α-cristobalite SiO2(101) with 4.9 single Si-OH groups per nm², reaction O-Mn(iPr-amd)* + NH3 → O-Mn(NH2)* + HiPr-amd (co-reactant's ligand exchange; following O-H* + Mn(iPr-amd)2 → O-Mn(iPr-amd)* + HiPr-amd; the grafted Mn is bonded to one O and one OH of the surface; iPr-amd = N,N'-diisopropylacetamidinato), 1.63 nm² cell
functional: transition-state theory on rev-vdW-DF2//r²SCAN+rVV10
remark: r2SCAN+rVV10 missed its lab check on barriers; a barrierless path may exist
log₁₀ of the rate of crossing the barrier from the gas, per free site, in s⁻¹, at p = 1 Torr and T = 100 °C: 2.1
log₁₀ of the rate of crossing the barrier from the gas, per free site, in s⁻¹, at p = 1 Torr and T = 200 °C: 2.0
log₁₀ of the rate of crossing the barrier from the gas, per free site, in s⁻¹, at p = 1 Torr and T = 300 °C: 2.0
log₁₀ of the rate of crossing the barrier from the gas, per free site, in s⁻¹, at p = 1 Torr and T = 400 °C: 2.0
log10(k/s⁻¹) from the adsorbed state at 100 °C: 2.4
log10(k/s⁻¹) from the adsorbed state at 200 °C: 4.4

beta-gallium oxide (space group C2/m), vanadium incorporated on the Ga sublattice, on the Ga site with 4 O neighbours at a mean 1.84 Å, net spin 0 μB at charge +2 and 1 μB at charge +1, in a metastable form at charge +1
functional: HSE
remark: such values missed their lab check
E(q = +2, R_eq of q = +1) − E(q = +2, R_eq of q = +2): 1.27 eV
S_HR in charge state +2, from the geometry of charge state +1: 25
1D effective phonon energy ħΩ, charge +2, +2/+1 CCD: 45 meV
E(q = +1, R_eq of q = +2) − E(q = +1, R_eq of q = +1): 1.33 eV
S_HR in charge state +1, from the geometry of charge state +2: 26
1D effective phonon energy ħΩ, charge +1, +2/+1 CCD: 46 meV

β-Si3N4(0001) with 6.0 NH2 and 6.0 NH per nm², reaction N-H* + As(NMe2)3 → N-As(NMe2)2* + HNMe2 (first ligand exchange), 1.50 nm² cell
functional: rev-vdW-DF2//r²SCAN+rVV10
remark: not checked against measurements
adsorption energy prior to reaction (negative values indicate binding): -0.53 eV
energy of reaction ΔE_r (reactants and products both separated): -0.39 eV
pre-desorption reaction energy E_rxn (vs. separated reactants): 0.54 eV

alpha-quartz germanium dioxide, N incorporated on the O sublattice paired with Al incorporated on the Ge sublattice, charge +1, spin 1/2, about C1 symmetry
functional: DD-PBE0 on HSE06 geometries
net spin magnetization summed over all Al sites: 0.00 electrons
net spin magnetization summed over all Ge sites: 0.01 electrons
net spin magnetization summed over all N sites: 0.68 electrons
net spin magnetization summed over all O sites: 0.31 electrons

Si on Hf's site near the interface of amorphous HfO2 on amorphous SiO2, 0.3 Å into the amorphous HfO2 from interface 2, at a site bonded to 7 O
functional: HSE
remark: one site in one model
integrated spin density in charge state -2: 0.00 Bohr magnetons
distance from the Si atom to its nearest bonded neighbor, O, in the -2 charge state: 1.811 Å
intrinsic atomic orbital charge, Si atom, q = -2: 0.83 e

gaseous i-Si4H10, name: isotetrasilane
functional: binary-encounter-Bethe (BEB) theory on G0W0 levels//ωB97X-D3(BJ)
remark: this method missed its lab check
maximum total ionisation cross section by electron impact: 18.4 Å²

(-111) facet of monoclinic HfO2 hydroxylated to 2.3 terminal and 2.3 bridging OH sites per nm², band of the antisymmetric Mo-O stretch of O bonded to Hf and Mo (2 modes per cell) at the reacting site before the step O-MoO2Cl* + H2O → O-MoO2(OH)* + HCl (earlier: MoO2Cl2 binds at O-H and loses Cl as HCl), 1.3 nm² cell
functional: rev-vdW-DF2
remark: such values missed their lab check in r2SCAN+rVV10
intensity-weighted ⟨ν̃_harm⟩: 799 cm⁻¹

single Ni atom adsorbed at the B step edge (triangular microfacet) of Pt(111)
functional: RPBE
remark: the same calculation in r2SCAN+rVV10 missed its lab check on barriers
migration barrier on the upper terrace, by hopping: 0.239 eV
energy barrier for hops parallel to the step, at its lower edge: 0.286 eV
energy barrier for an adatom at the upper step edge to hop down to the lower terrace: 0.530 eV
Ehrlich–Schwöbel barrier via hopping (saddle-point energy at the step minus that on the terrace): 0.286 eV
step-edge exchange barrier for downward transport, referenced to the adatom at the upper edge: 0.650 eV
Ehrlich–Schwoebel barrier for exchange (step-descent saddle energy minus terrace saddle energy): 0.406 eV

Aurivillius-phase strontium bismuth tantalate (space group Cmc2_1), interstitial Ar atom, with the pure elements as reservoirs
functional: rev-vdW-DF2 with HSE06 band edges
remark: a lower state may be missing; not checked against measurements
defect formation energy with E_F halfway between the VBM and CBM: 3.79 eV
thermodynamically stable charge state at E_F = E_VBM + E_g/2: 0.00 e

interstitial O near the a-Al2O3/a-InGa3Zn2O8 interface, 0.8 Å into the amorphous InGa3Zn2O8 from interface 1, bonded to 1 O + 1 Zn at charge +1, bonded to 1 Al + 1 Ga + 1 Zn at charge -2
functional: HSE
remark: one site in one model; a metastable level; includes a wider rearrangement of the stack; the defect moves or rebonds away from this site; not converged with the cell's size; its depth differs with its charge; this method missed its lab check
-1/-2 CTL referenced to the VBM of amorphous InGa3Zn2O8: 1.45 eV
trap level (-1/-2) below E_C of a-InGa3Zn2O8: 1.41 eV
-1/-2 CTL referenced to the VBM of amorphous Al2O3: 1.20 eV
trap level (-1/-2) below E_C of a-Al2O3: 4.24 eV

bare Cu(111), C atom (in CO; bonded to O, and to 3 Cu of the surface; one of 2 alike) of the adsorbed product of the step Co(C5H5)(CO)* → Co(C5H5)* + CO* (earlier: CoCp(CO)2 dissociates at its bond to CO), coverage 1.14 per nm²
functional: r²SCAN ΔSCF on r²SCAN+rVV10 geometries
remark: its lab check passed, but had no case like this; may be in another magnetic state; the product may have lower forms
C 1s BE (vs. E_F, one-point calibration to experiment): 285.62 eV

gas-phase abstraction Hf(N(CH3)2)3Cp + OH → Hf(CH3NCH2)(N(CH3)2)2Cp + H2O
functional: PW6B95-D3(BJ)//ωB97X-D3(BJ)
remark: the same calculation in ωB97M-V missed its lab check on transition metals' reaction enthalpies
enthalpy of reaction at 298 K: -127.7 kJ/mol

excess Mg atom in non-crystalline Si4O5N2, charge 0, mean over cells
functional: r²SCAN
remark: a learned potential made the glass
total magnetization at the diffusion saddle point: 0.0 Bohr magnetons
first-neighbor distance of Mg at the saddle point for migration: 1.90 Å
glass strain energy at the top of the migration barrier: 7.62 eV

3C-silicon carbide, Fe incorporated on the Si sublattice, 3C polytype, charge +2, spin 1, about Td symmetry, nucleus: Fe with 4 C at 1.91 Å, part of the defect and with the most spin
functional: DD-PBE0 on HSE06 geometries
remark: transition-metal guests' couplings missed their lab check; may be spin-contaminated; the orbital term is left out, and may be large
isotropic component of the ⁵⁷Fe A tensor: -8.35 MHz
anisotropic ⁵⁷Fe hyperfine coupling constant b (A∥ = a + 2b): 0.00 MHz

gaseous V(SiMe3)Cl3, name: trichloro(trimethylsilyl)vanadium
functional: binary-encounter-Bethe (BEB) theory on G0W0 levels//ωB97X-D3(BJ)
remark: not checked against measurements
total electron impact ionisation cross-section at 70 eV: 27.0 Å²
total electron impact ionisation cross-section at 100 eV: 26.0 Å²
total electron impact ionisation cross-section at 200 eV: 20.3 Å²
total electron impact ionisation cross-section at 500 eV: 11.8 Å²
total electron impact ionisation cross-section at 1000 eV: 7.09 Å²

bare rutile SnO2(110), etch step F2(g) → F (on 1 O) + F (on 1 Sn) (F2 breaking its F-F bond), 1.29 nm² cell
functional: HSE06-D3(BJ)//r²SCAN+rVV10
remark: sensitive to the slab's thickness
calculated band gap of the thin slab before the reaction step, including surface states: 2.39 eV
highest occupied orbital energy of the initial slab on the absolute vacuum scale: -8.66 eV
E_LUMO − E_vac of the slab before reaction: -6.28 eV
calculated thin-slab band gap including surface states with the products adsorbed: 2.36 eV